| crystal | symmetry | system | theory | remark | result |
|---|---|---|---|---|---|
| Bi2Ni2ZrMg | I-42d, #122 | - | r2SCAN meta-GGA | signs depend on the cell's orientation | piezoelectric charge constant (d14) 0.4 pC/N; piezoelectric charge constant (d36) 2.0 pC/N |
| InGaCl4 | Pnma | - | r2SCAN+rVV10 | - | nearest-neighbour Ga–Cl distance 2.17 Å; nearest-neighbour In–Cl distance 3.12 Å |
| Sr3AgSbO6 | R-3c | at 300 K | r2SCAN meta-GGA | - | lattice thermal conductivity κ_L in the a direction 2.1 W m-1 K-1; κ_L along b 2.1 W m-1 K-1; c-axis lattice thermal conductivity 3.0 W m-1 K-1 |
| Sr2Ti7O16 | R-3 | holes | HSE06 + SOC | - | absolute Seebeck coefficient S(T = 300 K) at doping level N = 1e+18 cm⁻³ 706 uV/K; absolute Seebeck coefficient S(T = 300 K) at doping level N = 1e+19 cm⁻³ 508 uV/K; absolute Seebeck coefficient S(T = 300 K) at doping level N = 1e+20 cm⁻³ 314 uV/K; absolute Seebeck coefficient S(T = 300 K) at doping level N = 1e+21 cm⁻³ 143 uV/K |